Task: estimate the r²SCAN result for L10 MnIr (P4/mmm).
Answer: percent change of axes for 1 percent of volume (a) 0.33 and percent change of axes for 1 percent of volume (c) 0.34

Task: estimate the r²SCAN result for La9Ru4In5 (I4/mmm).
Answer: percent change of axes for 1 percent of volume (a) 0.39 and percent change of axes for 1 percent of volume (c) 0.23

Task: estimate the r²SCAN result for MgAl2Si2 (P-3m1).
Answer: percent change of axes for 1 percent of volume (a) 0.25 and percent change of axes for 1 percent of volume (c) 0.49

Task: estimate the r²SCAN result for kesterite-type Ag2ZnGeS4.
Answer: percent change of axes for 1 percent of volume (a) 0.28 and percent change of axes for 1 percent of volume (c) 0.45

Q: What does r²SCAN give for CaPtGa2 (Cmcm)?
A: The percent change of axes for 1 percent of volume (a) is -0.09, the percent change of axes for 1 percent of volume (b) is 0.52 and the percent change of axes for 1 percent of volume (c) is 0.58.

Task: estimate the r²SCAN result for SrMgZnF6 (P-31c).
Answer: percent change of axes for 1 percent of volume (a) 0.24 and percent change of axes for 1 percent of volume (c) 0.53

Task: estimate the r²SCAN result for HfNb3O6 (R-3).
Answer: percent change of axes for 1 percent of volume (a) 0.32 and percent change of axes for 1 percent of volume (c) 0.37

Q: What does r²SCAN give for Mg3Ta6O11 (P-3m1)?
A: The percent change of axes for 1 percent of volume (a) is 0.32 and the percent change of axes for 1 percent of volume (c) is 0.36.

Task: estimate the r2SCAN+rVV10 result for monoclinic NbTe2 (C2/m).
Answer: percent change of axes for 1 percent of volume (a) 0.53, percent change of axes for 1 percent of volume (b) 0.17 and percent change of axes for 1 percent of volume (c) 0.46

Task: estimate the r²SCAN result for AuTaS2 (P-6m2).
Answer: percent change of axes for 1 percent of volume (a) 0.46 and percent change of axes for 1 percent of volume (c) 0.09

Q: What does r²SCAN give for BaGe7P12 (R-3)?
A: The percent change of axes for 1 percent of volume (a) is 0.29 and the percent change of axes for 1 percent of volume (c) is 0.42.

Q: What does r²SCAN give for LiMg(NH3)2(BH4)3 (P63/m)?
A: The percent change of axes for 1 percent of volume (a) is 0.30 and the percent change of axes for 1 percent of volume (c) is 0.39.

Task: estimate the r2SCAN+rVV10 result for ZnSnSbAs (I212121).
Answer: percent change of axes for 1 percent of volume (a) 0.33, percent change of axes for 1 percent of volume (b) 0.34 and percent change of axes for 1 percent of volume (c) 0.33

Task: estimate the r²SCAN result for Sr2ZnTeO6 (C2/m).
Answer: percent change of axes for 1 percent of volume (a) 0.33, percent change of axes for 1 percent of volume (b) 0.35 and percent change of axes for 1 percent of volume (c) 0.30

Q: What does r²SCAN give for hexagonal WO3 (P6/mmm)?
A: The percent change of axes for 1 percent of volume (a) is 0.36 and the percent change of axes for 1 percent of volume (c) is 0.28.

Task: estimate the r2SCAN+rVV10 result for 4Hb-TaS2 (P63/mmc).
Answer: percent change of axes for 1 percent of volume (a) 0.11 and percent change of axes for 1 percent of volume (c) 0.78